Computed values

Task: estimate the HSE06 result for KTlSe3 (Cmc21).
Answer: lattice constant a 7.616 Å, lattice constant b 10.69 Å, lattice constant c 7.654 Å, density 5.120 g/cm³, mean distance to the nearest neighbour 2.736 Å and shortest distance between two atoms 2.377 Å